DFT results

At the r2SCAN+rVV10 level, Rb3ZnBr5 [Pnma] shows an elastic constant (C11) of 24.0 GPa, an elastic constant (C12) of 12.9 GPa, an elastic constant (C13) of 10.5 GPa, an elastic constant (C22) of 35.9 GPa, an elastic constant (C23) of 9.2 GPa and an elastic constant (C33) of 22.7 GPa. At the r2SCAN level, Ti3Te [I-4, tetragonal] shows an elastic constant (C16) of 3.1 GPa. According to r2SCAN+rVV10, La3YP4 [Cmmm, orthorhombic] has an elastic constant (C44) of 39.1 GPa, an elastic constant (C55) of 76.9 GPa and an elastic constant (C66) of 39.3 GPa. At the r2SCAN level, Ca4Cu3Au [Pmm2] shows an elastic constant (C11) of 58.8 GPa, an elastic constant (C12) of 33.9 GPa, an elastic constant (C13) of 30.9 GPa, an elastic constant (C22) of 72.3 GPa, an elastic constant (C23) of 33.0 GPa and an elastic constant (C33) of 64.0 GPa. According to r2SCAN, AgAuSe [Cmcm, orthorhombic] has an elastic constant (C11) of 86.3 GPa, an elastic constant (C12) of 38.0 GPa, an elastic constant (C13) of 28.7 GPa, an elastic constant (C22) of 49.2 GPa, an elastic constant (C23) of 21.3 GPa and an elastic constant (C33) of 36.5 GPa. According to r2SCAN, Sc3Hf3NbN8 [R-3m] has an elastic constant (C11) of 467 GPa, an elastic constant (C12) of 112 GPa, an elastic constant (C13) of 108 GPa, an elastic constant (C33) of 407 GPa, an elastic constant (C44) of 157 GPa and an elastic constant (C14) of -4.2 GPa. At the r2SCAN level, 4H-Ge [P6_3/mmc, hexagonal] shows an elastic constant (C11) of 152 GPa, an elastic constant (C12) of 37.8 GPa, an elastic constant (C13) of 23.5 GPa, an elastic constant (C33) of 169 GPa and an elastic constant (C44) of 46.8 GPa. At the r2SCAN+rVV10 level, Rb2SiS3 [C2/m, monoclinic] shows an elastic constant (C46) of -1.4 GPa. At the r2SCAN level, YMn5Al7 [Cm, monoclinic] shows an elastic constant (C44) of 67.0 GPa, an elastic constant (C55) of 76.0 GPa, an elastic constant (C66) of 59.3 GPa, an elastic constant (C15) of 21.4 GPa, an elastic constant (C25) of -10.5 GPa and an elastic constant (C35) of 7.0 GPa. At the r2SCAN level, BaAu4In2Bi [R-3m] shows an elastic constant (C11) of 101 GPa, an elastic constant (C12) of 65.9 GPa, an elastic constant (C13) of 51.2 GPa, an elastic constant (C33) of 62.4 GPa, an elastic constant (C44) of 25.7 GPa and an elastic constant (C14) of -13.9 GPa. According to r2SCAN, Rb3AsO4 [Pnma, orthorhombic] has an elastic constant (C11) of 52.9 GPa, an elastic constant (C12) of 24.4 GPa, an elastic constant (C13) of 29.8 GPa, an elastic constant (C22) of 53.9 GPa, an elastic constant (C23) of 24.0 GPa and an elastic constant (C33) of 52.7 GPa. At the r2SCAN level, Ca3Mg5Si8O24 [P1, triclinic] shows an elastic constant (C44) of 60.0 GPa, an elastic constant (C55) of 71.0 GPa, an elastic constant (C66) of 70.9 GPa, an elastic constant (C14) of -8.0 GPa, an elastic constant (C15) of -37.2 GPa and an elastic constant (C16) of 39.3 GPa. At the r2SCAN level, La2GaSn [Amm2, orthorhombic] shows an elastic constant (C11) of 106 GPa, an elastic constant (C12) of 36.8 GPa, an elastic constant (C13) of 27.4 GPa, an elastic constant (C22) of 93.5 GPa, an elastic constant (C23) of 38.2 GPa and an elastic constant (C33) of 111 GPa. At the r2SCAN level, ScMg3Au2 [Pmc2_1, orthorhombic] shows an elastic constant (C11) of 98.1 GPa, an elastic constant (C12) of 70.5 GPa, an elastic constant (C13) of 75.1 GPa, an elastic constant (C22) of 119 GPa, an elastic constant (C23) of 52.6 GPa and an elastic constant (C33) of 74.5 GPa. According to r2SCAN+rVV10, C11H10Cl2CuIN2S2 [P-1, triclinic] has an elastic constant (C45) of 1.8 GPa, an elastic constant (C46) of -3.7 GPa and an elastic constant (C56) of -0.4 GPa. At the r2SCAN+U level, V4O7F5 [P1, triclinic] shows an elastic constant (C45) of 7.5 GPa, an elastic constant (C46) of 14.2 GPa and an elastic constant (C56) of 5.5 GPa.